Within DD-r²SCAN, Ge on Si's site next to interstitial N in diamond cubic Si in Fd-3m (net spin 1 μB at charge 0 and 0 μB at charge -1, in a metastable form at charge -1) (remark: such barriers missed their lab check, and real ones can be far lower) is found to have a classical capture barrier from the configuration-coordinate curves (electron capture at charge 0) of 0.01 eV, a Marcus capture barrier (electron capture at charge 0) of 0.01 eV and a Marcus capture barrier (hole capture at charge -1) of 1.01 eV.
ZnS in F4̄3m (tensile axis ∥ [111], all other σij = 0) was studied in HSE06 on r²SCAN geometries (remark: on a coarse k-mesh that may miss the band edges), where its band gap (at r2SCAN's highest stress) equals 2.37 eV.
The band of the antisymmetric Si-N stretch of NH2 bonded to two Si (mixed with the bend of NH bonded to two Si; 2 modes per cell) at the reacting site after the step N-MoF5* + NH3 → N-MoF4(NH2)* + HF (earlier: MoF6 binds at N-H and loses F as HF; one surface proton had also moved) on β-Si3N4(0001) with 6.0 NH2 and 6.0 NH per nm² (1.5 nm² cell) was studied in r²SCAN+rVV10 (remark: the product may have lower forms), where its mean length of the stretching bonds equals 1.830 Å and its Cartesian force constant between the bond's two atoms (along the bond) equals 9.6 eV/Å².
Within PBEsol ΔSCF on r²SCAN+rVV10 geometries, a surface O atom (bonded to 3 Hf, and to Ta of the adsorbate; 1.3 Å below the adsorbate-free surface's top heavy atom) beside the adsorbed product of the step O-Ta(NtBu)(NEt2)2* + H2O → O-Ta(NtBu)(NEt2)(OH)* + HNEt2 (earlier: Ta(NtBu)(NEt2)3 binds at O-H and loses NEt2 as HNEt2) on surface-hydroxylated m-HfO₂(1̄11) (2.3 OH_t and 2.3 OH_br per nm²) (coverage = 0.76/nm2) (remark: its lab check passed, but had no case like this; the product may have lower forms) is found to have a core-level O 1s binding energy (from the vacuum level of the adsorbate-free surface, calibrated to one measured line) of 535.60 eV and a core-level O 1s binding-energy shift (relative to the substrate's own line) of 0.25 eV.
A Ga atom (in Cl5Ga2; bonded to 3 Cl, and to O of the surface) of the adsorbed product of the step O-H* + Ga2Cl6 → O-Ga2Cl5* + HCl on hydroxylated (0001) surface of α-Al₂O₃ with a bridging OH density of 15.3 nm⁻² (coverage = 0.73/nm2) was studied in r²SCAN ΔSCF on r²SCAN+rVV10 geometries (remark: its lab check passed, but had no case like this; its calibration, in a metal, may not carry over; the product may have lower forms), where its core-level Ga 2p3/2 binding energy (from the vacuum level of the adsorbate-free surface, calibrated to one measured line) equals 1122.22 eV.
Within HISS + transition-state theory with a kT/h prefactor, a Si dangling bond (backed by two Si and one O) near the interface of HfSiO4 on Si(001) (0.6 Å into the Si from interface 2, the lower (001) face of Si against HfSiO4, total charge 0, reaction: Si-H → bare Si + H on a nearby anion) (remark: one path at one site in one model; the same calculation in HSE06 missed its lab check) is found to have a log10 of the zero-point-corrected forward rate per second (at 125 °C) of -21.2, a log10 of the zero-point-corrected forward rate per second (at 400 °C) of -7.0, a log10 of the zero-point-corrected reverse rate per second (at 125 °C) of 5.4 and a log10 of the zero-point-corrected reverse rate per second (at 400 °C) of 8.7.
Within HSE06 hybrid DFT, an H interstitial near the SiO₂/GaN(11̄00) interface (3.3 Å inside a-SiO₂ from interface 1, coordinated by 1 O (q = +1) or 1 Si (q = -1)) (remark: one site in one model; its depth differs with its charge; this method missed its lab check) is found to have an effective correlation energy U (charge 0) of -3.27 eV.
the reaction Ru(Me-amd)2(CO)2* → Ru(CH3NC(CH3)NCH2)(Me-amd)(CO)2* + H* on Ru(0001) precovered with 5.0 O per nm² (1.59 nm² cell, Me-amd: N,N'-dimethylacetamidinate) was studied in harmonic transition-state theory on RPBE//rev-vdW-DF2 (remark: may be too fast, as any rise to the separated fragments isn't counted; the reactant is unbound in this method, so this means little), where its log10 of the forward rate constant in s⁻¹ (200 °C) equals 7.6, its log10 of the forward rate constant in s⁻¹ (300 °C) equals 8.6 and its log10 of the forward rate constant in s⁻¹ (400 °C) equals 9.2.
orthorhombic antipolar Hf₀.₅Zr₀.₅O₂ (space group No. 61, Pbca) containing lutetium on 6.25% of its cation sites and charge-balancing oxygen vacancies on 1.56% of its O sites (εxx = εyy = -2% referred to the polar phase's (111) plane, this phase's own lowest-energy orientation, one SQS realization, Hf₁₅Zr₁₅Lu₂O₆₃) was studied in DFT (PBEsol) (remark: not checked against measurements), where its energy relative to the polar Pca21 film equals -12.2 meV per formula unit.
Within r2SCAN meta-GGA, O substituting for As at the As core of a 30° Shockley partial in BAs in F4̄3m (Burgers vector 1/6⟨112⟩, line along ⟨110⟩, glide plane (111), core structure: glide set, with its core atoms paired along the line, one defect per 13.5 Å of line) (remark: not checked against measurements) is found to have a transition level above the bulk valence band (+1/0, in the bulk) of 0.07 eV and a transition level above the bulk valence band (0/-1, in the bulk) of 0.67 eV.
The Au vacancy at the 60° 1/2⟨110⟩ dislocation in Au in Fm3̄m (slip vector 1/2⟨110⟩ on (111), line sense along ⟨110⟩, one defect per 8.7 Å of dislocation length) was studied in DFT (PBEsol), where its distance of its best site from the core's centre equals 3.5 Å and its excess Voronoi volume of its best site in the clean core equals -1.3 %.
Va_Ag migration in Ag in Fm3̄m (host-atom diffusion) was studied in optB86b-vdW on r²SCAN geometries (remark: not checked against measurements), where its migration barrier (in all three dimensions) equals 0.64 eV.